Simulation summary

r2SCAN+rVV10 gives orthorhombic SrNbO$_{3}$(010) on tetragonal SrWO$_{4}$(001) (remark: this method failed a lab check: work of separation) a work of separation of 1.76 J/m².
r2SCAN+rVV10 predicts that a Pt(111) coating on scheelite-structured LiYF$_{4}$(101) has a spacing of 2.28 Å.